- zinc-blende GaAs [F-43m], vacancy of As, charge 0, spin 1/2, about Cs symmetry: DD-PBE0 on HSE06 geometries (remark: this charge is never the stable one) summed spin population Σρ(As) 0.35 electrons, summed spin population Σρ(Ga) 0.65 electrons
- β-N4Si3, As_{N} center, S = 1/2 center of charge -1 and roughly C1 symmetry, on the N site coordinated by 3 Si at 1.74 Å on average: DD-PBE0 on HSE06 geometries (remark: this charge is never the stable one) summed spin population Σρ(As) 0.01 electrons, summed spin population Σρ(N) 0.36 electrons, summed spin population Σρ(Si) 0.63 electrons